First-principles data

Q: What does DFT-r2SCAN give for Ni4Co4FeMn [Pmm2, No. 25] (remark: doubtful)?
A: The atomic volume is 11.1 Å^3/atom.

Task: estimate the DFT-HSE06 result for Cd2MgS3 (10-10) [P-3m1, No. 164] (6.5 Å thin film).
Answer: ionization potential (IP) 5.34 eV

Task: estimate the PET-MAD-S 1.6 (machine-learned potential) result for a Sb substitutional on Nb in Pt2Nb [Immm, No. 71] (1 in every 9 substituted).
Answer: energy of substitution 1.85 eV

Q: What does MN15-L give for Ga2B3P5 [Cm]?
A: The energy at which optical absorption first reaches 10 per micrometre is 3.474 eV, the reflectance at 589 nm is 28.30 %, the RI at 589 nm is 3.273, the extinction coefficient at 589 nm is 0.018, the RI at 193 nm is 2.672 and the extinction coefficient at 193 nm is 3.408.